First-principles data

| Formula | Symmetry | System | Functional | Remark | ΔE_f [eV] |
|---|---|---|---|---|---|
| La₂FeAlO₆ | No. 148 | neutral Al-site vacancy, 40-atom cell, chemical potentials of the pure elements | DFT-PBE | not the ground state | 6.0 |
| ordered Cd₀.₅Zn₀.₅S₀.₇₅Te₀.₂₅ | No. 25 | neutral Zn-site vacancy (next to 2 S and 2 Te), 32-atom cell, chemical potentials of the pure elements | PBE+D3(BJ) | doubtful: it includes the strain energy of another functional's geometry | 2.0 |
| Bi₃SbTe₆ | No. 1 | neutral Bi-site vacancy (site 3 of 3), 30-atom cell, chemical potentials of the pure elements | PBE+D3(BJ) | - | 2.2 |
| Hf3CN2 | P-3m1 | neutral Hf vacancy (next to 6 N), 24-atom cell, from the pure elements | DFT-r2SCAN | doubtful | 2.6 |